a-Hf0.9Sc0.1O1.95/monolayer MoS2 interface by r2SCAN with hybrid band edges (remark: a learned potential made the glass; this method failed its lab check) => electron injection barrier 2.398 eV, hole injection barrier 1.575 eV
Ce(001)/Ti2N(101) (anti-rutile structure) interface by r2SCAN+rVV10 => ideal work of separation (W_sep) 2.98 J/m2, W_adh (upper limit 2 × metal surface energy) 2.92 J/m2, wetting angle 0 deg, interfacial distance 1.90 Å
interface of LaYO3 with Ba0.5Pb0.5ZrO3, strained to LaYO3 (001) by a dielectric-dependent hybrid+SOC => VBO (first layer relative to the second layer) -0.405 eV, calculated energy gap of the first layer 6.857 eV, calculated energy gap of the second layer 4.571 eV
film of AgGaS2(110) on ZnSiAs2(110), fit 2 by HSE06 hybrid DFT (remark: this method missed its lab check) => VBO (film relative to the substrate) -0.88 eV, CBO (film relative to the substrate) -0.29 eV
largely disordered LuRh deposited on a-HfSiO4 by r2SCAN with HSE06 band edges (remark: a learned potential made the glass; doubtful) => hole injection barrier 4.905 eV
PbSnO3/KTa0.25Nb0.75O3 on PbSnO3(001) by a dielectric-dependent hybrid+SOC (remark: this method failed a lab check: barrier for electrons) => CBO (second layer relative to the first layer) -0.463 eV
PtSe2(0001)/Cu3Al(001) by r2SCAN+rVV10 => separation work 0.92 J/m2, minimum distance across the interface d_min 2.30 Å, work function difference (film minus the substrate) 0.09 eV
Be3Ir deposited on a-ZrO2 by r2SCAN meta-GGA (remark: a learned potential made the glass) => work function Φ of the detached electrode 4.032 eV, unrelaxed W_sep 3.713 J/m2
interface of AlGaSb (Al fraction 0.875) with AlSb, strained to GaSb (001) by HSE06+SOC => CBO (second layer relative to the first layer) 0.003 eV, VBO (first layer relative to the second layer) 0.059 eV, calculated energy gap of the first layer 1.394 eV, calculated energy gap of the second layer 1.456 eV
NbFeSb(100)/RuP2(101) by r2SCAN+rVV10 => separation work 3.45 J/m2, minimum distance across the interface d_min 2.16 Å, interfacial dipole -1.47 eV
a-Ga0.8Ta0.2O1.7/InAs interface by r2SCAN meta-GGA (remark: a learned potential made the glass; this method failed its lab check) => gate dielectric density 5.512 g cm⁻³, optical dielectric constant of the insulator 3.398
TiAl(101)/O-terminated PdCoO2(0001) (delafossite structure) interface by r2SCAN+rVV10 => interfacial distance 1.24 Å